First-principles data

Our DFT code (PBE) gives Pt3Ag/Co/Rh(111) at −1% strain a d-band center of -2.61 eV, a lowest exchange energy Eex with the second layer of 0.65 eV, a deviation of OH above the scaling line of 0.24 eV, an ORR overpotential η_ORR of 0.451 V and a η(HER) of 0.04 V.
RPBE gives the Au-terminated Au/Rh bilayer supported on Pd(111) a d-band center of -3.50 eV, a lowest exchange energy Eex with the second layer of 0.48 eV and a deviation of OH above the scaling line of 0.07 eV.
RPBE gives Pt3Rh/Pt(111) at −2% strain a d-band center of -2.18 eV, a lowest exchange energy Eex with the second layer of -0.43 eV and a deviation of OH above the scaling line of 0.17 eV.
VASP (RPBE) predicts that the Pt3Pd overlayer on the Pt(111) substrate at 50 °C has a d-band center of -1.95 eV, a lowest exchange energy Eex with the second layer of -0.07 eV, a metal–adsorbate stretching frequency of CO adsorbed atop of 508 cm^-1, a desorption temperature (Td) of 423 K and a fractional coverage of CO of 0.75 ML.
Our DFT code (PBE) predicts that the platinum (111) facet at a temperature of 150 °C and a strain of −2% has a d-band center of -2.34 eV, a lowest exchange energy Eex with the second layer of 0.00 eV, a metal–adsorbate stretching frequency of CO adsorbed atop of 509 cm^-1, a desorption temperature (Td) of 471 K and a fractional coverage of CO of 0.68 ML.
RPBE gives Rh/Ni/Ru(0001) at −2% strain, 190 °C a d-band center of -1.78 eV, a lowest exchange energy Eex with the second layer of -0.10 eV and a CO adsorption energy E_ads of -1.54 eV.
Our DFT code (PBE) predicts that the Au3Pd overlayer on the Ir(111) substrate at 150 °C has a d-band center of -3.63 eV, a lowest exchange energy Eex with the second layer of 0.82 eV, a CO adsorption energy E_ads of -1.04 eV, a metal–adsorbate stretching frequency of CO adsorbed atop of 413 cm^-1 and a fractional coverage of CO of 0.18 ML.
VASP (RPBE) gives the Ag3Cu overlayer on the Pd(111) substrate at 100 °C a d-band center of -3.63 eV, a lowest exchange energy Eex with the second layer of -0.21 eV, a C–O stretching mode of atop-bound CO of 2020 cm^-1 and a desorption temperature (Td) of 145 K.
Our DFT code (PBE) gives nickel (111) a d-band center of -1.57 eV, a lowest exchange energy Eex with the second layer of 0.00 eV, a deviation of OH above the scaling line of -0.07 eV and an ORR overpotential η_ORR of 1.65 V.
VASP (RPBE) gives the palladium (111) facet at a temperature of 180 °C and a strain of −1.7% a d-band center of -1.60 eV, a lowest exchange energy Eex with the second layer of 0.00 eV, a metal–adsorbate stretching frequency of CO adsorbed atop of 443 cm^-1 and a desorption temperature (Td) of 489 K.
Our DFT code (PBE) gives Pt3Rh/Rh(111) (ε = +2%) a d-band center of -2.55 eV, a lowest exchange energy Eex with the second layer of 0.31 eV, a deviation of OH above the scaling line of 0.06 eV, an ORR overpotential η_ORR of 0.895 V and a η(HER) of 0.19 V.
VASP (RPBE) predicts that Pd3Au/Pd(111) under −1% strain at 50 °C has a d-band center of -1.56 eV, a lowest exchange energy Eex with the second layer of 0.39 eV, a CO adsorption energy E_ads of -1.55 eV and a fractional coverage of CO of 0.50 ML.
Our DFT code (PBE) gives the +1% strained Pt3Pd/Co/Rh(111) surface a d-band center of -2.56 eV, a lowest exchange energy Eex with the second layer of 0.72 eV, a deviation of OH above the scaling line of 0.32 eV, an ORR overpotential η_ORR of 0.406 V and a η(HER) of 0.01 V.
VASP (RPBE) predicts that Ir3Ru/Ir(111) under +2% strain at 200 °C has a d-band center of -2.01 eV, a lowest exchange energy Eex with the second layer of -0.29 eV, a CO adsorption energy E_ads of -1.67 eV, a metal–adsorbate stretching frequency of CO adsorbed atop of 504 cm^-1 and a C–O stretching mode of atop-bound CO of 2047 cm^-1.
RPBE gives Pd/Ir(111) at −1.3% strain a d-band center of -2.30 eV, a lowest exchange energy Eex with the second layer of 0.77 eV and a deviation of OH above the scaling line of 0.06 eV.
Our DFT code (PBE) gives Pt3Cu/Ir(111) at −0.3% strain, 180 °C a d-band center of -2.56 eV, a lowest exchange energy Eex with the second layer of 0.23 eV, a C–O stretching mode of atop-bound CO of 2068 cm^-1 and a fractional coverage of CO of 0.50 ML.
Our DFT code (PBE) predicts that Rh/Ir(111) at −2% strain has a d-band center of -2.09 eV, a lowest exchange energy Eex with the second layer of -0.05 eV, a deviation of OH above the scaling line of -0.03 eV, an ORR overpotential η_ORR of 1.32 V and a η(HER) of 0.28 V.
VASP (RPBE) gives Pd3Rh/Ir(111) at +1.4% strain, 50 °C a d-band center of -2.01 eV, a lowest exchange energy Eex with the second layer of 0.09 eV, a CO adsorption energy E_ads of -1.66 eV, a metal–adsorbate stretching frequency of CO adsorbed atop of 479 cm^-1 and a C–O stretching mode of atop-bound CO of 2027 cm^-1.
Our DFT code (PBE) predicts that the ruthenium (0001) facet at a temperature of 200 °C and a strain of −2% has a d-band center of -1.54 eV, a lowest exchange energy Eex with the second layer of 0.00 eV, a CO adsorption energy E_ads of -1.83 eV and a fractional coverage of CO of 0.74 ML.
Our DFT code (PBE) predicts that the Pt3Sn/Re/Pd(111) system at a strain of +2% and a temperature of 50 °C has a d-band center of -2.91 eV, a lowest exchange energy Eex with the second layer of 0.43 eV, a CO adsorption energy E_ads of -1.13 eV, a metal–adsorbate stretching frequency of CO adsorbed atop of 435 cm^-1 and a C–O stretching mode of atop-bound CO of 2047 cm^-1.
RPBE predicts that the iridium (111) facet at a temperature of 180 °C and a strain of +1.8% has a d-band center of -2.04 eV, a lowest exchange energy Eex with the second layer of 0.00 eV and a CO adsorption energy E_ads of -1.73 eV.
Our DFT code (PBE) gives Rh3Au/Ir(111) under −2% strain at 250 °C a d-band center of -1.99 eV, a lowest exchange energy Eex with the second layer of 0.15 eV, a CO adsorption energy E_ads of -1.72 eV, a metal–adsorbate stretching frequency of CO adsorbed atop of 488 cm^-1 and a C–O stretching mode of atop-bound CO of 2036 cm^-1.
VASP (RPBE) gives Pt3Pd/Ir(111) at +0.8% strain, 90 °C a d-band center of -2.31 eV, a lowest exchange energy Eex with the second layer of 0.46 eV, a metal–adsorbate stretching frequency of CO adsorbed atop of 481 cm^-1, a desorption temperature (Td) of 338 K and a fractional coverage of CO of 0.26 ML.
Our DFT code (PBE) predicts that Pd3Ru/Ir(111) under +1% strain at 250 °C has a d-band center of -2.40 eV, a lowest exchange energy Eex with the second layer of -0.27 eV, a CO adsorption energy E_ads of -2.12 eV, a metal–adsorbate stretching frequency of CO adsorbed atop of 480 cm^-1 and a C–O stretching mode of atop-bound CO of 1991 cm^-1.